Simulation summary

- Cr3SCl7 (P3m1): r2SCAN+rVV10 E_f -1.50 eV per atom